| Formula | Space group | Case | Functional | Remark | Electron effective mass [m_e] |
|---|---|---|---|---|---|
| Al<sub>3</sub>As<sub>2</sub>Sb | #156 | - | DFT-PBE | - | 0.11 |
| PbGeSiN<sub>4</sub> | #6 | - | DFT-PBE | - | 0.25 |
| Ag<sub>2</sub>BiO<sub>3</sub> | #7 | [100]–[010] shear strain: +1.12% | DFT-r2SCAN | - | 1.82 |
| SnSb<sub>2</sub>O<sub>6</sub> | #146 | - | PBE+D3(BJ) | - | 1.30 |
| MgZnO2 | P3m1 | +2% biaxial strain in the (10-10) plane, other dimensions held | DFT-PBE | - | 0.24 |
| Sc<sub>2</sub>InN<sub>3</sub> | #164 | -1% (10-10) biaxial strain | r²SCAN+D3(BJ) | doubtful | 0.56 |
| ZnGa<sub>2</sub>Se<sub>4</sub> | #82 | fixed CdGa<sub>2</sub>Se<sub>4</sub> cell | DFT (LDA) | - | 0.12 |
| Sn<sub>2</sub>Ge<sub>2</sub>SeTe<sub>3</sub> | #8 | [001] axis strained uniaxially by -1.6% | AM05 | - | 0.28 |
| CdZn<sub>2</sub>Te<sub>3</sub> | #20 | +0.75% (100) biaxial strain | DFT-r2SCAN | - | 0.10 |
| HfGeO4 | P-421m | - | DFT-r2SCAN | - | 0.49 |
| Li2HfWO6 | R3 | on the lattice of Li2TiWO6 | DFT-PBE | doubtful | 1.57 |
| YNbO<sub>4</sub> | #115 | - | DFT-PBE | doubtful | 0.64 |
| InAl<sub>3</sub>P<sub>2</sub>As<sub>2</sub> | #160 | ε<sub>biax</sub> = -2.25% in the (0001) plane, all other strains zero | DFT-PBE | - | 0.33 |
| LaYGa<sub>2</sub>O<sub>6</sub> | #121 | - | r²SCAN+rVV10 | - | 0.74 |
| Zn4GeSiO8 | I-4 | - | DFT-PBE | - | 0.30 |
| ZrPtS<sub>4</sub> | #156 | - | PBE+D3(BJ) | - | 0.59 |